F-modified AlN(0001) surface (3 F per 4 top Al) after exchanging 3.0 N per nm² for 3 F each, 1.00 nm² supercell by r²SCAN+rVV10 (remark: a rebuilt layer, which a real surface needn't reach; from a provisional projection; the polar slab has an unscreened field) => mean ICOHP of the intact back bonds to F before the modification (lifted surface Al bonded to 3 F of the added atoms) -5.15 eV, mean ICOHP of the intact back bonds to F after the modification (lifted surface Al bonded to 3 F of the added atoms) -4.69 eV